First-principles data

Q: What does HSE06 ΔSCF give for a Si atom (bonded to 3 O at 1.61 to 1.65 Å and 1 Si at 2.38 Å; 1.4 Å from the defect's centre; 5.1 Å into the amorphous SiO2 from the interface) at an O vacancy (charge 0; 5.7 Å into the amorphous SiO2 from the interface) in a stack of orthorhombic Hf0.5Zr0.5O2(100) on amorphous SiO2 (remark: atoms' shifts narrowly missed their lab check; one small model of the interface; the alloy is an ordered stand-in; the frozen core made Si's shifts 12% too large in test molecules)?
A: The Si 2p core-level shift relative to the same atom in the defect-free structure is -0.79 eV.

Q: What does r2SCAN ΔSCF on HSE06 geometries give for a Si atom (bonded to 3 O at 1.58 to 1.68 Å and 1 Si at 2.33 Å; 1.4 Å from the defect's centre; 1.6 Å into the amorphous SiO2 from the interface) at an O vacancy (charge 0; 2.0 Å into the amorphous SiO2 from the interface) in a stack of SiO2 on a 4H-SiC(11-20) substrate (remark: atoms' shifts narrowly missed their lab check; one small model of the interface; the frozen core made Si's shifts 12% too large in test molecules; includes this model's interface dipole)?
A: The ΔBE(Si 2p) vs. the interior average of defect-free 4H-SiC is 1.21 eV.

Q: What does HSE06 ΔSCF give for a Si atom (bonded to 4 Si at 2.34 to 2.63 Å; 2.1 Å from the defect's centre; 3.5 Å into the Si0.75Ge0.25 from the interface) at a Ge vacancy (charge 0; 2.1 Å into the Si0.75Ge0.25 from the interface) in a stack of SiO2 on Si0.75Ge0.25(001) strained to Si (remark: atoms' shifts narrowly missed their lab check; one small model of the interface; the alloy is an ordered stand-in; the frozen core made Si's shifts 12% too large in test molecules)?
A: The Si 2p core-level shift relative to the same atom in the defect-free structure is -0.45 eV.

Q: What does PBEsol ΔSCF on HSE06 geometries give for a Si atom (bonded to 1 H at 1.46 Å and 3 O at 1.60 to 1.66 Å; bonded to the added H; 1.4 Å into the amorphous SiO2 from the interface) at interstitial H (charge -1; 1.5 Å into the amorphous SiO2 from the interface) in a stack of monoclinic HfO2(001) on amorphous SiO2 (remark: atoms' shifts narrowly missed their lab check; one small model of the interface; atoms move off their sites; the frozen core made Si's shifts 12% too large in test molecules)?
A: The silicon 2p binding energy minus its average over the interior of the amorphous SiO2 lacking the defect is -1.97 eV, the initial-state contribution to the Si 2p core-level shift relative to the mean line position inside defect-free amorphous SiO2 is -1.45 eV and the Si 2p final-state shift, referenced to the mean peak position in the interior of the pristine amorphous SiO2 is -0.52 eV.

Q: What does HSE06 ΔSCF give for a Si atom (bonded to 4 O at 1.58 to 1.80 Å; 2.7 Å from the defect's centre; 3.3 Å into the amorphous SiO2 from the interface) at an O vacancy (charge +2; 5.2 Å into the amorphous SiO2 from the interface) in a stack of SiO2 over Si3N4 (remark: atoms' shifts narrowly missed their lab check; one small model of the interface; the frozen core made Si's shifts 12% too large in test molecules; not converged with the cell's size)?
A: The Si 2p core-level shift relative to the same atom in the defect-free structure is 1.80 eV.

Task: estimate the PBEsol ΔSCF on HSE06 geometries result for a Si atom (bonded to 4 O at 1.60 to 1.63 Å; bonded to the added O; 3.1 Å into the amorphous SiO2 from the interface) at a Si dangling bond (backed by three O) with added OH (charge 0; 2.6 Å into the amorphous SiO2 from the interface) in a stack of SiO2/Si(001) (remark: atoms' shifts narrowly missed their lab check; one small model of the interface; the frozen core made Si's shifts 12% too large in test molecules; includes this model's interface dipole).
Answer: ΔEB(Si 2p) referenced to the mean EB inside the Si without the defect 3.56 eV, initial-state component of the Si 2p binding-energy shift, referenced to the average peak position inside the pristine silicon 1.32 eV and final-state component of the Si 2p CLS (vs. defect-free Si interior average) 2.24 eV

Task: estimate the PBEsol ΔSCF on HSE06 geometries result for a Si atom (bonded to 3 Si at 2.37 to 2.44 Å; 3.2 Å from the defect's centre; 0.8 Å into the Si from the interface) at an O vacancy with added H (charge -1; 2.1 Å into the amorphous Si4O5N2 from the interface) in a stack of Si4O5N2/Si(001) (remark: atoms' shifts narrowly missed their lab check; one small model of the interface; the frozen core made Si's shifts 12% too large in test molecules).
Answer: Si 2p core-level shift relative to the same atom in the defect-free structure -2.08 eV, initial-state contribution to the Si 2p core-level shift relative to the same atom without the defect -1.73 eV and contribution of final-state screening to the silicon 2p XPS shift compared with the same atom without the defect -0.35 eV